formula & symmetry & theory & N(E) within ~0.2 eV of EF [states/eV per atom] \\
\hline
AuAg2 & C2/m & r2SCAN+D3(BJ)-ATM & 0.244 \\